Simulation summary

compound  symmetry  case  functional  result
monoclinic La₂Al₂TeSe₃  No. 6  in the La₂Ga₂TeSe₃ lattice  PET-OMAD-S (machine-learned potential)  lowest zone-centre optic mode frequency (negative when imaginary) 58.04 cm-1
monoclinic LaLuY₂O₆  No. 6  -  DFT-PBEsol  lowest zone-centre optic mode frequency (negative when imaginary) 80.88 cm-1; orientationally averaged electronic relative permittivity εr,∞ 4.651; long-wavelength refractive index n∞ averaged over polarisation directions 2.157